We ran PET-OMat-S (machine-learned potential) on MgTe in R3m (external pressure of 2 GPa) and found that its mean lattice thermal conductivity at 300 K is 6.289 W/(m K), its lattice thermal conductivity across the c axis at 300 K is 6.333 W/(m K), its lattice thermal conductivity along the c axis at 300 K is 6.200 W/(m K) and its mean lattice thermal conductivity at 300 K with a single isotope of each element is 6.460 W/(m K).
When layered perovskite K2ZnF4 is calculated with PET-MAD-S 1.6 (machine-learned potential), the mean lattice thermal conductivity at 300 K is 2.144 W/(m K), the lattice thermal conductivity across the c axis at 300 K is 2.337 W/(m K), the lattice thermal conductivity along the c axis at 300 K is 1.759 W/(m K) and the mean lattice thermal conductivity at 300 K with a single isotope of each element is 2.148 W/(m K).
When alpha-Ga2O3 in R-3c (+3% biaxial strain in the (10-10) plane) is calculated with PET-OMAD-S (machine-learned potential), the mean lattice thermal conductivity at 300 K is 8.108 W/(m K), the lattice thermal conductivity across the c axis at 300 K is 7.381 W/(m K), the lattice thermal conductivity along the c axis at 300 K is 9.562 W/(m K) and the mean lattice thermal conductivity at 300 K with a single isotope of each element is 8.146 W/(m K). In experiments on unstrained Ga2O3 (β, C2/m), the thermal conductivity is 21 W/(m K).
We ran r²SCAN on CaF2 in Fm-3m (+3.38% shear strain between [001] and [110]) (remark: doubtful) and found that its mean lattice thermal conductivity at 300 K is 10.22 W/(m K) and its mean lattice thermal conductivity at 300 K with a single isotope of each element is 10.28 W/(m K). When unstrained CaF2 (Fm-3m) is measured, the thermal conductivity is 10 W/(m K) (300 K).